Calculated properties

A Ru atom (bonded to 10 C) of intact adsorbed RuCp2 on Ru(0001)-p(2×2)-O (θ = 1/4, hcp sites) (θ = 0.99 nm⁻²) was studied in r2SCAN+rVV10, where its Ru-C bond length (min) equals 2.16 Å, its length of the longest ruthenium–carbon bond equals 2.20 Å and its z − z(top heavy atom of the adsorbate-free surface) equals 3.1 Å.
Within RPBE//rev-vdW-DF2, the reaction SiClN(CH₃)₂* → N(CH₃)₂* + SiCl* on Si-terminated PtSi(011) (axes b < a < c) is found to have an E_a from the adsorbed reactant of 0.62 eV.
Within CCSD(T)//ωB97X-D3(BJ), the electron-induced loss of a singly charged hydrogen cation from gas-phase GeH₂I leaving neutral GeHI and 2 free electrons (remark: not checked against measurements) is found to have a thermochemical onset at 0 K of 15.55 eV.
A chlorine atom occupying an yttrium lattice site in Al-Y compound Al₂Y in No. 227 was studied in PBEsol (remark: not checked against measurements), where its formation energy relative to the most stable Cl site in the extreme Al-rich limit, where a native defect has zero formation energy equals 0.00 eV, its formation energy relative to the most stable Cl site in the extreme Y-rich limit, where a native defect has zero formation energy equals 1.77 eV and its formation energy above that of the most favorable Cl site, for chemical potentials at the middle of their allowed range equals 0.00 eV.
A Ga atom (bonded to 5 O; 3.48 Å from the defect) at an O vacancy holding one H (charge +1; as H on metal; the missing O was bonded to 1 In and 2 Ga; nearest metals Ga at 1.9 Å, Ga at 2.0 Å, In at 2.3 Å, In at 3.3 Å and Ga at 3.5 Å) in amorphous In-Ga oxide (In:Ga = 1:2) was studied in r2SCAN (remark: not checked against measurements; a learned potential made the glass; without the cell's charged background, about 0.2 eV higher per unit of positive charge; with the core hole its sign may differ), where its Ga 1s binding energy shift in the initial-state approximation, relative to the Ga mean in the pristine film equals 0.22 eV and its defect-induced initial-state shift in the Ga 1s binding energy of the same atom equals 0.03 eV.
the gas-phase dissociation MoOCl(OtBu) → MoCl(OtBu) + O was studied in ωB97M-V//ωB97X-D3(BJ) (remark: not checked against measurements), where its bond dissociation energy D_0 equals 6.63 eV.
Within r2SCAN, N on O's site in amorphous InGaZnO4 (charge -1, as a nitride ion, with N bonded to Ga at 1.86 Å, Zn at 1.98 Å, In at 2.13 Å, In at 2.25 Å) (remark: a learned potential made the glass) is found to have a maximum harmonic wavenumber ν̃_max of the defect atoms, host held fixed of 707 1/cm and a Bader charge on that N atom of -1.56 e.
the β-Sn (413) twin boundary was studied in r2SCAN (remark: this method missed its lab check; r2SCAN puts another bulk phase lower; a lower structure may exist; may depend on the cell's size; sensitive to the k-points), where its excess energy of the grain boundary per unit area equals 0.195 J m-2 and its grain boundary excess volume per unit area equals 0.16 Å.
Within rev-vdW-DF2//r2SCAN+rVV10, a neutral Ga atom on Si's site in H-passivated Si(111) (1.15 nm² supercell) (remark: r2SCAN+rVV10 missed its lab check) is found to have a segregation energy from the eighth atomic layer to the top atomic layer (negative if favourable) of 0.22 eV, a segregation energy from the eighth atomic layer to the second atomic layer (negative if favourable) of 0.10 eV, a segregation energy from the eighth atomic layer to the third atomic layer (negative if favourable) of -0.01 eV, a segregation energy from the eighth atomic layer to the fourth atomic layer (negative if favourable) of 0.01 eV and a segregation energy from the eighth atomic layer to the top atomic layer, with that site's H gone to the gas as ½ H2 (negative if favourable) of 0.07 eV.
CH₂C(O)CHC(O)CHO* → CH₂C(O)CHC(O)CO* + H* on Cu(111) was studied in harmonic transition-state theory on RPBE//rev-vdW-DF2, where its log10 k_fwd (s⁻¹) at 200 °C equals 6.7, its log10 k_fwd (s⁻¹) at 300 °C equals 7.9, its log10 k_fwd (s⁻¹) at 400 °C equals 8.7 and its log10 of the site-normalized backward rate constant in s⁻¹ at unit coverages, 300 °C equals 8.9.
the aqueous cleavage of the Si-O bond of SiF-O at a corner of the cube Si8O12, whose other corners bear H (a cluster model of SiO2) by water (associative pathway in pure water, 3 extra explicit H2O) was studied in r2SCAN-D4/SMD//B3LYP-D4 (remark: this method missed its lab check), where its free energy of the pre-reaction complex with respect to the isolated reactants at 25 °C equals 22.8 kJ/mol, its Gibbs energy of activation Δ‡G for TS1 measured from the isolated reactants (formation of the Si-O bond, 25 °C) equals 51.0 kJ/mol, its ΔG of the first intermediate (adduct) vs. separated reactants at 25 °C equals 14.6 kJ/mol, its Gibbs energy ΔG of the 2nd intermediate (addition complex) relative to the infinitely separated reactants at 25 °C equals 23.7 kJ/mol, its G_rel of the 3rd TS (Si–O bond scission with H transfer, T = 25 °C, zero at isolated reactants) equals 55.6 kJ/mol and its relative Gibbs energy of the post-reaction complex (25 °C, separated reactants as zero) equals 9.1 kJ/mol.
Within B2GP-PLYP-D3(BJ)//ωB97X-D3(BJ), the gas-phase dissociative ionization e⁻ + CuCl(py) → CuCl⁺ + pyridine + 2 e⁻ (py: pyridine) (remark: not checked against measurements) is found to have a thermochemical onset at 0 K of 12.18 eV.
a single Cu adatom on Rh(111) under 3% of biaxial tension was studied in transition-state theory on RPBE with PBEsol's prefactor (remark: not checked against measurements; the program warned about an electronic state), where its Γ_hop per path in the easiest direction at 25 °C equals 3.8e+10 s⁻¹ and its Γ_hop per path in the easiest direction at 100 °C equals 8.3e+10 s⁻¹.
Within RPBE//rev-vdW-DF2, the reaction CO2* → CO* + O* on Mo(110) precovered with 10.7 CO per nm² (1.12 nm² cell) (remark: the saddle is mainly another motion than the bond's breaking; it binds differently on the clean surface) is found to have a TS energy shift, covered minus clean surface, gas-referenced of 2.25 eV.
Within r2SCAN, O interstitial in an amorphous Ga-Zn mixed oxide (Ga:Zn = 1:2 by moles of metal) (ε_F at the CBM, chemical potential from ½O₂, site with a peroxo group for q = 0, binding Ga (1.90 Å) and Zn (2.08 Å) through one O, and two Zn (1.92, 1.98 Å) through the other) (remark: a learned potential made the glass; not checked against measurements, and a related check on crystals missed; a single hole may be bound too weakly; one site in one model; a lower form of another sort isn't counted) is found to have an E_f (q = -1) of -0.23 eV.
Within CCSD(T)//ωB97X-D3(BJ), dissociative electron capture by gaseous IrHF₂ to give IrF₂⁻ and atomic hydrogen (remark: not checked against measurements) is found to have a thermochemical onset at 0 K of 0.04 eV.
Silver at a substitutional site in Ir in No. 225 was studied in r2SCAN, where its Bader charge on Ag equals 0.20 e, its magnetic moment on the Ag atom equals 0.0 μB, its Ω_rel equals 2.2 Å^3 and its shortest silver-iridium distance equals 2.75 Å.
Within LAK on r2SCAN geometries, a Zn atom (bonded to 5 O; 3.10 Å from the defect) at an O vacancy (charge +2; the missing O was bonded to 1 In, 1 Ga and 1 Zn; nearest metals Zn at 2.4 Å, In at 2.5 Å, Ga at 2.8 Å, Zn at 3.1 Å and Zn at 3.3 Å) in amorphous In-Ga-Zn oxide (In:Ga:Zn = 1:3:2) (remark: such values missed their lab check; a learned potential made the glass) is found to have a ⁶⁷Zn quadrupole coupling C_Q (eQV_zz/h) of 24.2 MHz.
regular Al-O bond near the a-Al₂O₃/a-In₃GaZn₂O₈ interface (2.8 Å into the amorphous Al2O3 from interface 2, total charge 0, reaction: among the atoms of Al-O + HF, a step that breaks O-Al, Al-O, Al-O and O-H and forms Al-O, Al-O and O-H) was studied in HISS + transition-state theory with a kT/h prefactor (remark: one path at one site in one model; a more direct path may be much lower; more than one step, with one saddle converged; not checked against measurements), where its log10 of the zero-point-energy-corrected forward reaction frequency in Hz (s⁻¹) at 125 °C equals 7.3, its log10 of the zero-point-energy-corrected forward reaction frequency in Hz (s⁻¹) at 400 °C equals 9.8, its log10 of the ZPE-corrected reverse rate constant in s⁻¹ at 125 °C equals -0.3 and its log10 of the ZPE-corrected reverse rate constant in s⁻¹ at 400 °C equals 5.3.
the TiSi(210) surface reaction CH₃NH₂* → CH₃NH* + H* (Si-terminated slab, cell edges b < c < a) was studied in harmonic transition-state theory on r2SCAN+rVV10//rev-vdW-DF2 (remark: the same calculation in rev-vdW-DF2 missed its lab check on barriers), where its log10 k_fwd (s⁻¹) at 200 °C equals 1.3, its log10 k_fwd (s⁻¹) at 300 °C equals 3.3, its log10 k_fwd (s⁻¹) at 400 °C equals 4.8, its log10 of the site-normalized backward rate constant in s⁻¹ at unit coverages, 300 °C equals 5.4 and its log10 of the reactive sticking coefficient at 300 °C equals -1.0.
the first transition state in the aqueous cleavage of the Si-O bond of SiF3-OGe(OH)3 (a cluster model of SiGe's oxide) by HF (3 further explicit waters, etchant at 1 mol/L, associative path; at this point: Si-F forms) was studied in ωB97M-V/SMD//B3LYP-D4, where its Si(central)–O(leaving) Wiberg index equals 0.81, its central Si atomic charge (IAO) equals 2.10 e, its IAO partial charge of the leaving oxygen atom equals -0.98 e and its Wiberg bond order of the Si–F bond being formed equals 0.11.
Within HSE06 on r2SCAN+rVV10 geometries, Y in place of Hf at the 180° domain wall on (010) in polar orthorhombic (Pca21) Hf0.5Zr0.5O2 (with the tetragonal pattern kept and the polar layers in register, cations ordered in planes that alternate along c, at -2% biaxial strain across the polar axis, charge -1, defect at (0, 0, 0) of the non-polar parent's cell, one defect per 53 Å² of wall) (remark: not checked against measurements; the periodic cell distorts the wall's potential step; a lower state, in which the wall leaves or distant rows reverse, isn't counted; uncorrected for its images' field, which can attract the wall) is found to have a defect binding energy at the domain wall, where positive values favor binding of 0.332 eV.
Within r2SCAN+rVV10, the reaction OH* + aniline → NHPh* + H2O (surface group's replacement) on anatase TiO₂(001) ALD starting surface with 4.7 terminal hydroxyls (OH) per nm² (1.28 nm² supercell) (remark: not checked against measurements; the barrier may be largely the molecule's release from another site) is found to have an energy barrier measured from the adsorbed state of 1.13 eV, a ΔE‡ measured from the infinitely separated reactants of 0.05 eV, an E_b,rev referenced to the adsorbed products of 0.09 eV and a maximum uphill energy along the full pathway through desorption, from any state to any later one of 1.49 eV.
Within r2SCAN + Boltzmann transport with a constant relaxation time, NaSnS₂ (sodium tin sulfide) in No. 166 (r²SCAN geometry) (remark: this method missed its lab check on Hall coefficients for a constant mean free path; the lattice has imaginary phonons at 295 K in one or more functionals; a component's sign depends on the scattering that is assumed; so anisotropic that a polycrystal's value can lie far from the mean) is found to have an ordinary Hall effect (OHE) coefficient in a weak a-axis magnetic field at 295 K (negative for electrons) of -3.30 ×10⁻¹⁰ m³/C, a 295 K low-field ordinary Hall coefficient (B along c, electrons negative, holes positive) of -6.47 ×10⁻¹⁰ m³/C and a low-field ordinary Hall constant at 295 K, averaged over field directions (positive if hole-like) of -4.35 ×10⁻¹⁰ m³/C.